First-principles data

ZnHfP2 (zinc hafnium phosphide) (R3m, rhombohedral); HSE06@PBE; theoretical band gap 1.2 eV
MgZnS2 (magnesium zinc sulfide) (Cm, monoclinic); GGA-PBE; theoretical band gap 2.7 eV
K2BiAsSnS6 (P3, trigonal), ε_biax = +3% in the (0001) plane; HSE06@PBE; theoretical band gap 1.7 eV
intermetallic TaNbW2Al12 (Pmmm, orthorhombic); LDA; theoretical band gap 0.0 eV
rhombohedral CsGeBr3 (R3m, rhombohedral), ε_biax = -2% in the (0001) plane; GW (G0W0@PBE); theoretical band gap 2.6 eV
Bi4SeTe5, freestanding sheet, +3.6% in-plane uniaxial strain perpendicular to the shortest lattice vector; HSE06@PBE; theoretical band gap 1.0 eV
SbPbPO6 (P312, trigonal), in the unit cell of SbPbAsO6; optB86b-vdW; theoretical band gap 1.9 eV
As2O3 (P-3m1, trigonal); GGA-PBE; theoretical band gap 0.8 eV; vs experiment: As2O3 (phase not stated): band gap 4.0 eV (approximate value)